DFT results

## Ta2Te (space group P4/nmm, no. 129)
r²SCAN+rVV10 results
absorptive part of the interband relative permittivity at 3 eV: 14
absorptive part of the interband relative permittivity at 5 eV: 14